Simulation summary

SiO$_2$ (P1), +2% uniaxial strain along [100] / r2SCAN meta-GGA (remark: doubtful) / hole mass (harmonic mean over directions): 4.609 m_e